DFT results

compound	space group	method	remark	effective mass of electrons [m₀]
Sr2K2AsPO8	No. 38	r2SCAN meta-GGA	-	0.51
ordered Mo0.75W0.25O3	No. 75	r2SCAN+rVV10	doubtful	0.25
Be2LiGaSe4	No. 121	r2SCAN meta-GGA	-	0.43
InBN2	No. 115	LDA+SOC	-	0.17
Fr3Cs3H2Cl4	No. 12	OFR2	-	0.49
Lu4N2O3	C2/m	r2SCAN meta-GGA	-	0.78
PbCd3SeS3	No. 8	r2SCAN meta-GGA	-	0.49
ScInAl2N4	P-4m2	r2SCAN meta-GGA	-	0.29
In2GaAl2P5	R3m	HISS	-	0.34
LaBiSc2O6	No. 146	r2SCAN meta-GGA	-	0.68
Hf2PtS4Se2	No. 156	r2SCAN+D3(BJ)	-	0.54
NaAlPo2	No. 140	GGA-PBEsol	-	0.23
KSnSb	No. 160	mBEEF	-	0.08
Pb4HgS3Se2	No. 160	MS-B86bl	doubtful	0.20
Zn3SeTe2	No. 186	WC	-	0.09
AgMg2GaS4	No. 121	HSE06 hybrid DFT	-	0.24
Cd2HgZnTe4	No. 6	r2SCAN meta-GGA	-	0.07
ordered PbSe0.8Te0.2	No. 139	HSE06 hybrid DFT	-	0.15
FrAu2CuSe2	No. 12	r2SCAN meta-GGA	-	0.35
YInO2S	P4mm	DFT-LDA	-	0.25
Ca2Nb2O7	No. 12	GGA-PBEsol	doubtful	2.41
B4P2AsSb	No. 38	M11-L	-	0.34
CsK2I3	No. 164	GGA-PBEsol	-	0.33
MgGeTe2	R-3m	AM05	doubtful: the gap is so narrow that the bands may be inverted	0.19